First-principles data

Be3ZnSe4 (P-43m, No. 215) (at 5 GPa) was studied in HSE06, where its lowest optical phonon at the zone centre (negative if imaginary) equals 103.9 cm⁻¹.
Mg6Al2N (Fm-3m, No. 225) was studied in LDA, where its volume equals 18 Å³/atom.
CsRbHCl (R3m, No. 160) was studied in HSE06, where its volume equals 35 Å³/atom.
TiGeAs (I4mm, No. 107) was studied in optB88-vdW, where its lowest optical phonon at the zone centre (negative if imaginary) equals 106.3 cm⁻¹.
NiAs-type barium oxide (P63/mmc, No. 194) was studied in DD-RSH-CAM, where its calculated smallest direct gap equals 4.852 eV. Measurements on BaO (NaCl type, Fm-3m) find a smallest direct gap of 3.98 eV (single crystal, 2 K, direct gap at X point).
InAlB2P4 (Pmm2, No. 25) (at 7.5 GPa) was studied in HSE06 (remark: without LO-TO splitting), where its highest zone-center phonon equals 714 cm-1.
MgSn5 (P-62m, No. 189) (+2.25% uniaxial deformation along [0001]) was studied in OFR2, where its density of states within about 0.2 eV of the Fermi level equals 0.502 states/eV per atom.
BeHgZnS3 (Imm2, No. 44) (-1.5% equibiaxial strain in (100)) was studied in ωB97X, where its calculated band gap equals 7.2 eV.
Within vdW-DF-cx, LaPtBiO6 (P312, No. 149) is found to have an electron effective mass of 0.98 m_e.
Cs2Pd3Se4 (Fmmm, No. 69) (keeping the Cs2Ni3Se4 lattice) was studied in r2SCAN50, where its calculated smallest direct gap equals 4.242 eV.
Within CHGNet 0.3.0 (machine-learned potential), GaAlN2 (R3m, No. 160) (+3.6% equibiaxial strain in (0001)) is found to have a volume of 12 Å³/atom.
BaTiAs2 (P63/mmc, No. 194) was studied in HISS, where its lowest optical phonon at the zone centre (negative if imaginary) equals 67.72 cm⁻¹.
NaHgSbS4 (I-4, No. 82) was studied in LDA (remark: doubtful: it relaxed to a cell whose proportions differ from the given one's by over 8%), where its elastic constant C11 equals 25.46 GPa, its elastic constant C12 equals 22.56 GPa, its elastic constant C13 equals 16.45 GPa, its elastic constant C33 equals 17.74 GPa and its elastic constant C44 equals 8.34 GPa.
TiMoNiAl (F-43m, No. 216) was studied in PBEsol, where its formation energy equals -0.2 eV/atom.
Within HISS, LuAlWO6 (P312, No. 149) is found to have a calculated band gap of 5.2 eV.
Within PBEsol, YFe2Zn (R3m, No. 160) is found to have a density of states within about 0.2 eV of the Fermi level of 0.750 states/eV per atom, a mean Fermi velocity of 2.297 10⁵ m/s, a spin polarisation near the Fermi level of -7.90 %, a shear modulus (Hill average) of 49.02 GPa, a Young's modulus (Hill average) of 127.1 GPa and an elastic constant C11 of 213.5 GPa.
Within TPSSh, LiSr2CuSb2 (P-6m2) (on the lattice of LiSr2CuAs2) is found to have a calculated band gap of 0.5 eV.
Within r²SCAN, InGeGaTe3 (P3m1, No. 156) is found to have a formation energy of -0.2 eV/atom.
Within r²SCAN, MgV2Br6 (C2/m, No. 12) (remark: not the ground state) is found to have a largest spin moment on one atom of 2.707 μB.
Within r2SCAN+SOC, Ti4AuSiC2 (P-6m2, No. 187) is found to have a density of states within about 0.2 eV of the Fermi level of 0.538 states/eV per atom.
NaLiRb2S2 (C2, No. 5) was studied in PBEsol, where its volume equals 29 Å³/atom.
Within LDA, KMgCuSe2 (P2/c) is found to have a volume of 24 Å³/atom.
CaCdZn2S4 (Amm2) was studied in r2SCANh, where its calculated smallest direct gap equals 2.801 eV.
Zr2VC3 (I4/mmm, No. 139) was studied in LDA, where its volume equals 11 Å³/atom.